DD-PBE0 on HSE06 geometries gives Ta$_{\mathrm{Hf}}$ in ordered Hf$_{0.5}$Zr$_{0.5}$O$_2$ (Pc, No. 7) (polar orthorhombic phase, Hf and Zr in alternate (001) planes, charge -1, spin 1, about C1 symmetry, nucleus: O with 1 Hf at 2.02 Å, 1 Zr at 2.08 Å and 1 Ta at 2.17 Å, 2.17 Å from the atom with the most spin) an isotropic ¹⁷O HFCC of 0.63 MHz, an anisotropic ¹⁷O hyperfine coupling constant b (A∥ = a + 2b) of 1.37 MHz, a ¹⁷O C$_Q$ of 1.81 MHz and an integrated spin magnetization in the atom's Voronoi volume of 0.068 electrons. r2SCAN on HSE06 geometries predicts that Au$_{\mathrm{Al}}$ in corundum (Al$_2$O$_3$) (charge +1, spin 1/2, about C1 symmetry, nucleus: O with 3 Al at 1.87 to 2.02 Å and 1 Au at 1.98 Å, 1.98 Å from the atom with the most spin) (remark: in a test radical the isotropic part was over 25% off the all-electron value) has an isotropic ¹⁷O HFCC of -14.2 MHz and an anisotropic ¹⁷O hyperfine coupling constant b (A∥ = a + 2b) of -5.50 MHz.